[r²SCAN] Sc2Ag2Ga3 (Cmcm): interband ε2 at 0.5 eV = 66, interband ε2 at 0.75 eV = 40, interband ε2 at 1 eV = 31, interband ε2 at 1.25 eV = 27, interband ε2 at 1.5 eV = 22, interband ε2 at 2 eV = 19
[r²SCAN] LaMg9Al2 intermetallic (I41/amd): E_f = -0.07 eV/atom